Simulation summary

Pd4Pt2GeSi2 in P1, no. 1, neutral silicon vacancy (V_Si) (site 2 of 2), pure-element reservoirs, 27-atom supercell; HSE06 (remark: doubtful: it includes the strain energy of another functional's geometry); formation energy 3.24 eV
In2NiPt3La2 in P3m1, no. 156, neutral nickel antisite on the platinum site (Ni_Pt) (next to 3 In, 4 La, 1 Ni and 3 Pt), pure-element reservoirs, 32-atom supercell; r2SCAN; formation energy 1.37 eV
InPd3Ba2 in R-3m, no. 166, neutral palladium vacancy (V_Pd), pure-element reservoirs, 24-atom supercell; HSE06 (remark: doubtful: it includes the strain energy of another functional's geometry); formation energy 1.46 eV
ZnY3 in P4/mmm, no. 123, neutral yttrium vacancy (V_Y) (4-fold site), supercell size: 32 atoms, chemical potential limit: Y-rich; LDA (remark: doubtful: it includes the strain energy of another functional's geometry); formation energy 2.32 eV
Nb8AsP7 in Amm2, neutral Nb vacancy (site 4 of 6), 32-atom cell, from the pure elements; PBEsol; formation energy 4.58 eV
Ni4ZrHf2Si4 in C2/m, no. 12, neutral hafnium vacancy (V_Hf), pure-element reservoirs, 33-atom supercell; HSE06 (remark: doubtful: it includes the strain energy of another functional's geometry); formation energy 4.54 eV
La4Ge3 in I-43d, no. 220, neutral lanthanum self-interstitial (La_i), supercell size: 28 atoms, chemical potential limit: La-rich; SevenNet-0 (machine-learned potential); formation energy 1.66 eV
Co5RuWNb in Pmm2, no. 25, neutral cobalt vacancy (V_Co) (site 2 of 5), pure-element reservoirs, 32-atom supercell; SOGGA11 (remark: doubtful: it includes the strain energy of another functional's geometry); formation energy 1.56 eV
YAgSeTe in Cmm2, neutral Se interstitial, 32-atom cell, from the pure elements; r2SCAN+SOC (remark: doubtful: it includes the strain energy of another functional's geometry); formation energy 0.52 eV
AuSrF4 in I4/mcm, no. 140, neutral gold self-interstitial (Au_i), pure-element reservoirs, 24-atom supercell; HSE06 (remark: doubtful: it includes the strain energy of another functional's geometry); formation energy 0.71 eV
AlCo6Mo in P-6m2, no. 187, neutral molybdenum antisite on the cobalt site (Mo_Co) (site 2 of 2), pure-element reservoirs, 24-atom supercell; PBEsol; formation energy 0.72 eV
AuRhNb in I4mm, no. 107, neutral rhodium antisite on the gold site (Rh_Au), pure-element reservoirs, 27-atom supercell; AM05 (remark: doubtful: it includes the strain energy of another functional's geometry); formation energy -0.14 eV